First-principles data

[rev-vdW-DF2] CHCHCH on the (111) surface of platinum: smallest bond length between C of the adsorbate and Pt of the surface = 2.01 Å, adsorbate C–H bond length = 1.10 Å, r_max(C–C), adsorbate-internal bonds = 1.46 Å